Simulation summary

According to r²SCAN+rVV10, an O atom (bonded to C, and to Ir of the surface) of intact adsorbed EtCOOH on Ir(111), with a quarter layer of O in fcc hollows (2×2) (coverage 0.98 per nm²) (remark: at best metastable, as a reacted form is lower) has a bonded O–C distance of 1.24 angstrom, an oxygen–iridium bond distance to the surface of 2.11 angstrom and a height h above the top non-H atom of the adsorbate-free slab of 0.9 angstrom.
According to RPBE at r²SCAN's lattice, Sc on Si's site next to interstitial O in 4H-SiC (space group P63mc) (4H polytype, charge +1, C1 but nearly Cs symmetry) (remark: the ground state's spin is unsure) has a length of the defect's O-C bond of 1.377 angstrom.
According to r²SCAN+rVV10, an O atom (bonded to C; one of 4 alike) of intact adsorbed Mo(CO)6 on pristine Cu(100) (coverage 0.99 per nm²) (remark: at best metastable, as a reacted form is lower) has a bonded O–C distance of 1.15 angstrom and a height h above the top non-H atom of the adsorbate-free slab of 2.9 angstrom.
According to r²SCAN+rVV10, an O atom (in C6O6W; bonded to C, and to 2 Hf of the surface) of reacted W(CO)6 (turned into C6H2NO6W (with NH2 from the slab, on Hf)) on aminated monoclinic HfO2(001), with 3.8 bridging NH2 and 3.8 bridging OH per nm² (coverage 0.95 per nm²) (remark: the surface is metastable, as it has a lower form; other products may be lower) has a bonded O–C distance of 1.31 angstrom, a d_min(O_ads–Hf_surf) of 2.24 angstrom, a longest adsorbate–surface O–Hf bond of 2.27 angstrom and a height h above the top non-H atom of the adsorbate-free slab of -0.1 angstrom.